Simulation summary

r2SCAN run on Ag1 La2 Rh2 (P4/mbm, no. 127) finished: first-neighbor distance r(La–Rh) = 2.85 angstrom, first-neighbor distance r(Rh–Ag) = 2.97 angstrom
r2SCAN run on CeYGa3 (Cmcm) finished: shortest Ga–Ga distance = 2.43 angstrom, first-neighbor distance r(Y–Ga) = 3.04 angstrom, first-neighbor distance r(Ce–Ga) = 3.25 angstrom
r2SCAN run on B3 Rh4 Zn1 (Pmmm, no. 47) finished: first-neighbor distance r(Rh–B) = 2.09 angstrom, first-neighbor distance r(Rh–Zn) = 2.71 angstrom
r2SCAN run on Ca1 O3 Si1 (P21/c, no. 14) finished: first-neighbor distance r(Si–O) = 1.59 angstrom, first-neighbor distance r(Ca–O) = 2.26 angstrom
r2SCAN run on Ge1 Sr1 Zn1 (P63/mmc, no. 194) finished: first-neighbor distance r(Zn–Ge) = 2.49 angstrom, first-neighbor distance r(Sr–Ge) = 3.36 angstrom, first-neighbor distance r(Sr–Zn) = 3.38 angstrom
r2SCAN+U run on double perovskite Ca2CrTaO6 finished: first-neighbor distance r(Ta–O) = 1.98 angstrom, first-neighbor distance r(Cr–O) = 1.99 angstrom, first-neighbor distance r(Ca–O) = 2.34 angstrom
r2SCAN run on Mn5 P3 U1 (Pnma, no. 62) finished: first-neighbor distance r(Mn–P) = 2.32 angstrom, first-neighbor distance r(U–P) = 2.84 angstrom
r2SCAN run on As2 Eu1 La1 Pd2 (P-3m1, no. 164) finished: first-neighbor distance r(Pd–As) = 2.51 angstrom, first-neighbor distance r(Eu–Pd) = 3.22 angstrom, first-neighbor distance r(La–As) = 3.22 angstrom
r2SCAN run on Ba3 In3 Pt1 (C2/m, no. 12) finished: first-neighbor distance r(Pt–In) = 2.79 angstrom, shortest In–In distance = 3.16 angstrom, first-neighbor distance r(Ba–Pt) = 3.34 angstrom, first-neighbor distance r(Ba–In) = 3.55 angstrom
r2SCAN+U+rVV10 run on Cl9 Cr2 Mn1 Rb3 (P-3m1, no. 164) finished: first-neighbor distance r(Cr–Cl) = 2.47 angstrom, first-neighbor distance r(Mn–Cl) = 2.51 angstrom, first-neighbor distance r(Rb–Cl) = 3.51 angstrom
r2SCAN run on Co9 Eu1 Si2 (I41/amd, no. 141) finished: shortest Co–Co distance = 2.35 angstrom, first-neighbor distance r(Co–Si) = 2.35 angstrom, first-neighbor distance r(Eu–Co) = 3.06 angstrom
r2SCAN run on Mg2 Pd5 Sb1 (Pbam, no. 55) finished: first-neighbor distance r(Pd–Sb) = 2.67 angstrom, first-neighbor distance r(Mg–Pd) = 2.68 angstrom
r2SCAN run on O4 Pd1 Sb2 (P4/ncc, no. 130) finished: first-neighbor distance r(Sb–O) = 2.01 angstrom, first-neighbor distance r(Pd–O) = 2.03 angstrom
r2SCAN+rVV10 run on Pd2 Se3 (Cmcm, no. 63) finished: shortest Se–Se distance = 2.37 angstrom, first-neighbor distance r(Pd–Se) = 2.44 angstrom
r2SCAN run on Pd2 Sr1 Zn4 (P42/mnm, no. 136) finished: first-neighbor distance r(Pd–Zn) = 2.59 angstrom, first-neighbor distance r(Sr–Pd) = 3.00 angstrom
r2SCAN run on Ac3Nb2N5S2 (I4/mmm) finished: first-neighbor distance r(Nb–N) = 1.96 angstrom, first-neighbor distance r(Ac–N) = 2.76 angstrom, first-neighbor distance r(Nb–S) = 2.82 angstrom